First-principles data

| Compound | Space group | Case | Method | Remark | Result | measured |
|---|---|---|---|---|---|---|
| chalcopyrite CdSnP2 | I-42d | - | Boltzmann equation in r2SCAN | - | wave-like tunneling fraction of the lattice thermal conductivity at room temperature from the Boltzmann transport equation with r2SCAN 0.60 %; anisotropy factor κ$_{lat}$(max)/κ$_{lat}$(min) at room temperature from the BTE with the r2SCAN meta-GGA 1.04; lowest directional κ$_L$ at room temperature (r2SCAN, phonon BTE) 16.98 W/(m K); mean relative phonon linewidth at room temperature (BTE, r2SCAN) 0.48 %; κ$_l$,avg at room temperature (r²SCAN) 17.2 W/(m K) | thermal conductivity 14 W/(m K) (chalcopyrite, 300 K) |
| YVO$_4$ | I4$_1$/amd, No. 141 | temperature: 300, mass of: Y, mass: 45.0 | Boltzmann equation in PET-MAD, on a structure that the potential relaxed and DFT didn't, with Y's mass set to 45 | - | wave-like tunneling fraction of κ$_L$ at room temperature from the Boltzmann transport equation with a machine learning potential and one element's atomic mass altered 4.61 %; 4ph share of the total scattering rate of heat-carrying phonons at room temperature (phonon BTE with an ML potential, mass substitution on one element) 10.9 %; mean free path Λ$_{50}$ at which the normalized cumulative κ$_{lat}$ reaches 0.5 (BTE with an ML potential, one element's mass modified, T = 300 K) 27.1 nm; lattice thermal conductivity along the a axis at room temperature from the Boltzmann transport equation using a machine learning interatomic potential, with the mass of one element altered 9.03 W/(m K); lattice thermal conductivity along the b axis at room temperature from the Boltzmann transport equation using a machine-learning potential with the atomic mass of one element changed 9.03 W/(m K); c-axis lattice thermal conductivity κ$_l$ at room temperature from Boltzmann transport with a machine-learning force field (MLFF) and a modified mass for one atomic species 15.62 W/(m K) | - |
| Zr$_4$NiCu | I422, No. 97 | - | DFT (r2SCAN) | - | calculated bandgap 0.00 eV | - |
| defect chalcopyrite ZnGa$_2$S$_4$ | - | temperature: 300 | Boltzmann equation in PBEsol | - | isotropic average of κ$_{ph}$ at room temperature from the Peierls-Boltzmann equation at the PBEsol level 13.12 W/(m K); smallest eigenvalue of κ$_{lat}$ (PBEsol, phonon BTE, T = 300 K) 11.87 W/(m K); lattice thermal conductivity anisotropy κ$_{max}$/κ$_{min}$ at room temperature (PBEsol, BTE) 1.31; mean frequency-normalised phonon broadening at room temperature from Boltzmann transport with the PBEsol functional 0.90 %; ratio of off-diagonal to total phonon thermal conductivity at room temperature in a PBEsol BTE calculation 1.00 % | - |
| Cu$_2$BeSnTe$_4$ | I$\bar{4}$, No. 82 | (100) facet | r2SCAN+rVV10 | - | surface energy per unit area 0.64 J m⁻² | - |
| Ba$_2$MgH$_6$ | P$\bar{3}$m1, No. 164 | - | DFT (r2SCAN) | - | atomic volume 14.1 Å³ per atom | - |
| ScIrGe | Pnma, No. 62 | (100) facet | DFT (r2SCAN) | - | surface energy per unit area 1.81 J m⁻² | - |
| Ti$_8$N$_5$ | P$\bar{4}$m2, No. 115 | - | DFT (r2SCAN) | - | bulk modulus 220 GPa | - |
| GaAlN$_2$ | Pmc2$_1$, No. 26 | - | DFT (r2SCAN) | - | net magnetic moment μ 0.00 μ_B/atom | - |
| Cu$_2$NiSiO$_5$ | C2/m, No. 12 | - | r2SCAN+U | without scattering by spins | r2SCAN+U phonon thermal conductivity in the a direction at room temperature from Boltzmann transport theory 7.38 W/(m K); lattice thermal conductivity along the b axis at room temperature (BTE, r2SCAN+U) 5.82 W/(m K); κ$_{ph}$ ∥ c (300 K, BTE, r2SCAN with Hubbard U) 10.64 W/(m K); lattice thermal conductivity along the most conductive direction at room temperature (BTE, r2SCAN+U) 10.99 W/(m K); average lattice thermal conductivity of the isotopically pure crystal at room temperature (BTE, r2SCAN+U) 7.11 W/(m K) | - |
| In3AsP2 | Imm2 | temperature: 300 | hybrid DFT (HSE06) | - | κ$_{ph}$ at room temperature along the most thermally conductive direction, from the BTE at the HSE06 level 47.62 W/(m K); Tr(κ$_L$)/3 of the isotope-pure crystal at room temperature from the phonon Boltzmann equation with HSE06 46.72 W/(m K); 4ph share of the total scattering rate of heat-carrying phonons at room temperature (HSE06 phonon BTE) 22.8 %; Λ at κ$_{cum}$/κ$_L$ = 0.5 (HSE06 phonon BTE, 300 K) 1179.6 nm; lattice thermal conductivity κ$_a$ at room temperature (Boltzmann transport, HSE06 hybrid functional) 47.62 W/(m K); b-axis lattice thermal conductivity at room temperature (HSE06, phonon BTE) 46.18 W/(m K) | - |
| CuMg2GaS4 | I-42m | - | B3LYP | - | net magnetic moment μ 0.00 μ_B/atom | - |
| Nb$_3$Ir | Pm$\bar{3}$n, No. 223 | (211) facet | DFT (r2SCAN) | - | WF 4.00 eV | - |
| Nb3Al2N | P4132 | - | DFT (r2SCAN) | - | shear modulus of elasticity 123 GPa; Young's modulus E 309 GPa | - |
| BaSbTe$_3$ | P2$_1$2$_1$2$_1$, No. 19 | - | hybrid DFT (HSE06) | - | calculated minimum direct band gap 0.84 eV | - |
| Mg$_2$GeO$_4$ | Imma, No. 74 | temperature: 300 | hybrid DFT (HSE06) | - | κ$_{ph}$ at room temperature along the most thermally conductive direction, from the BTE at the HSE06 level 20.99 W/(m K); Tr(κ$_L$)/3 of the isotope-pure crystal at room temperature from the phonon Boltzmann equation with HSE06 19.22 W/(m K); 4ph share of the total scattering rate of heat-carrying phonons at room temperature (HSE06 phonon BTE) 2.7 %; Λ at κ$_{cum}$/κ$_L$ = 0.5 (HSE06 phonon BTE, 300 K) 121.7 nm; lattice thermal conductivity κ$_a$ at room temperature (Boltzmann transport, HSE06 hybrid functional) 20.99 W/(m K); b-axis lattice thermal conductivity at room temperature (HSE06, phonon BTE) 17.85 W/(m K) | - |